Simulation summary

underdense amorphous InGaZnO4 of density 5.24 g/cm³, O atom (bonded to 1 In and 3 Zn at 2.05 to 2.09 Å), defect-free quenched configuration #4; r2SCAN with semicore states (remark: such values missed their lab check; a learned potential made the glass; the sign means little, as η is near 1); C_Q(¹⁷O): 2.85 MHz